## PtSn4 in P4/nbm
DFT (r2SCAN) results
ΔE<sub>f</sub>: -0.20 eV/atom

## tetragonal SrIr<sub>2</sub>As<sub>2</sub> in I4/mmm, no. 139
vdW-DF-cx results
remark: doubtful: it includes the strain energy of another functional's geometry
ΔE<sub>f</sub>: -0.57 eV/atom

## trigonal Ba<sub>3</sub>Nb<sub>2</sub>SnO<sub>9</sub> in P-3m1, no. 164
DFT (PBEsol) results
ΔE<sub>f</sub>: -2.75 eV/atom

## monoclinic IrPt<sub>2</sub>S<sub>6</sub> in C2/m, no. 12
r²SCAN+SOC results
remark: doubtful: it includes the strain energy of another functional's geometry
ΔE<sub>f</sub>: -0.43 eV/atom

## Sr2YCu3O6 in P4/mmm
r²SCAN+D3(BJ)-ATM results
remark: doubtful: it includes the strain energy of another functional's geometry
ΔE<sub>f</sub>: -2.15 eV/atom

## hexagonal Zr<sub>4</sub>AuGaN<sub>2</sub> in P-6m2, no. 187
hybrid DFT (HSE06) results
remark: doubtful: it includes the strain energy of another functional's geometry
ΔE<sub>f</sub>: -1.21 eV/atom

## tetragonal Ba<sub>5</sub>AuAg<sub>4</sub> in P4/mmm, no. 123
hybrid DFT (HSE06) results
remark: doubtful: it includes the strain energy of another functional's geometry
ΔE<sub>f</sub>: -0.30 eV/atom

## orthorhombic ordered Na<sub>0.5</sub>Li<sub>0.5</sub>RaAgAs<sub>2</sub> in C222, no. 21
hybrid DFT (HSE06) results
ΔE<sub>f</sub>: -0.68 eV/atom

## orthorhombic ordered W<sub>0.5</sub>Mo<sub>0.5</sub>Se<sub>0.5</sub>Te<sub>1.5</sub> in Pmn2<sub>1</sub>, no. 31, two-dimensional structure, 1-layer slab
SCAN results
remark: doubtful: it includes the strain energy of another functional's geometry
ΔE<sub>f</sub>: -0.22 eV/atom

## monoclinic Mg<sub>3</sub>PdZn in C2/m, no. 12
PET-OMat-S (machine-learned potential) results
ΔE<sub>f</sub>: -0.34 eV/atom

## rhombohedral ordered Mg<sub>0.75</sub>Hg<sub>0.25</sub>Te<sub>0.25</sub>Se<sub>0.75</sub> in R3m, no. 160
PET-OMat-S (machine-learned potential) results
ΔE<sub>f</sub>: -0.90 eV/atom

## Sr4IrPd in C2/c
MS-B86bl results
remark: doubtful: it includes the strain energy of another functional's geometry
ΔE<sub>f</sub>: -0.14 eV/atom